Simulation summary

- Al3BN4 [P-42m, No. 111], neutral lithium at an interstitial site (Li_i), biaxially strained by +2.4% in the (001) plane, cell of 32 atoms: PBEsol largest displacement magnitude among host-lattice atoms 0.813 angstrom
- (1 0 0) Li2Sn5 surface [P4/mbm, No. 127], 10.2-Å-thick slab: PBEsol average nearest-neighbor distance 2.963 angstrom, slab thickness between the outermost nuclei 8.991 angstrom, minimum interatomic distance 2.925 angstrom
- (0 1 0) CaCdS2O8 surface [Amm2, No. 38], 10.4-Å-thick slab: revPBE+D3(BJ) (remark: doubtful: it includes the strain energy of another functional's geometry) specific surface energy 0.45 J/m^2
- Be3ZnO4 [I-42m, No. 121], neutral zinc-on-beryllium antisite defect (Zn_Be) (site 2 of 2), biaxially strained by +0.5% in the (001) plane, cell of 32 atoms: PBEsol avg. 1NN radial relaxation around the defect (+ outward, − inward) 0.220 angstrom, largest displacement magnitude among host-lattice atoms 0.223 angstrom
- monoclinic As2Te3, sheet, 1 layer thick: r2SCAN+D3(BJ) theoretical VBM–CBM gap 0.68 eV [lab value: bulk As2Te3 (monoclinic, C2/m): band gap 1.0 eV (0 K)]
- (0001) beta-Si3N4 surface, 4.4-Å-thick slab: PBE average nearest-neighbor distance 1.675 angstrom, slab thickness between the outermost nuclei 3.612 angstrom, minimum interatomic distance 1.616 angstrom
- (0 0 1) GeSiN2O surface [P2_1, No. 4], 4.8-Å-thick slab: HSE06@PBE EA 3.54 eV
- Al2Ge2O7 [C2/c], (001) surface, 13.7 Å film: PBE0@PBE EA 3.58 eV
- SnSi5C6 [P3m1, No. 156], substitutional antimony on the tin site (Sb_Sn), 1 out of 4: PBEsol unit cell dimension a 3.157 angstrom, c 15.56 angstrom, ⟨d⟩ from the doped site to its 4 NNs 2.067 angstrom, per-atom volume change ΔV/V_0 -0.193 %
- HfTi3O8 [Pm, No. 6], neutral oxygen vacancy defect (Vac_O) (site 5 of 8), 24-atom simulation cell, with respect to the elemental phases: PBE (remark: doubtful: it includes the strain energy of another functional's geometry) defect formation energy 5.71 eV
- (1 1 1) TiGa3 surface [Pm-3m, No. 221], 4.5-Å-thick slab: WC density of states within about 0.2 eV of the Fermi energy 0.864 states/eV per atom
- Ga3SbAs2 [P3m1, No. 156], neutral native gallium interstitial (Ga_i), 24-atom simulation cell, with respect to the elemental phases: LDA (remark: doubtful: it includes the strain energy of another functional's geometry) defect formation energy 1.41 eV
- SnPbGe2Se4 [P4/mmm, No. 123]: MACE-MPA-0 (machine-learned potential) B_0 51 GPa
- (0 1 0) gamma-Y2Si2O7 surface, 10.8-Å-thick slab: r2SCAN average nearest-neighbor distance 1.731 angstrom, slab thickness between the outermost nuclei 9.817 angstrom, minimum interatomic distance 1.611 angstrom
- HfTi3S2O6 [C2/m, No. 12]: SevenNet-l3i5 (machine-learned potential) formation energy per atom -2.48 eV atom⁻¹
- Hf3CN2 [P-3m1], (10-10) surface, 11.2 Å film: PBE specific surface energy 2.66 J/m^2